Calculated properties

crystal	system	method	remark	result
alpha-alumina	arsenic substitutional on aluminum	r2SCAN with HSE06 band edges	-	0–0 transition energy for electron capture starting from charge state +2 4.28 eV; lattice relaxation energy for electron capture by the +2 charge state 2.05 eV; ⟨ħω⟩ (e⁻ capture, initial q = +2) 91 meV; Huang–Rhys factor (lower bound) for electron capture in the +2 charge state 22.4; classical barrier for nonradiative electron capture in the +2 charge state 0.61 eV; 300 K emission peak width (FWHM) for capture of a CBM electron by the +2 charge state 1.05 eV
beta-gallium oxide	potassium substitutional on gallium, on the 4i site with 6 O neighbours at a mean 2.00 Å	r2SCAN with HSE06 band edges + a polaron self-interaction correction	a lower state may be missing	0–0 transition energy for electron capture starting from charge state -1 2.12 eV; lattice relaxation energy for electron capture by the -1 charge state 1.10 eV; ⟨ħω⟩ (e⁻ capture, initial q = -1) 58 meV; Huang–Rhys factor (lower bound) for electron capture in the -1 charge state 19.0; classical barrier for nonradiative electron capture in the -1 charge state 0.23 eV; 300 K emission peak width (FWHM) for capture of a CBM electron by the -1 charge state 0.66 eV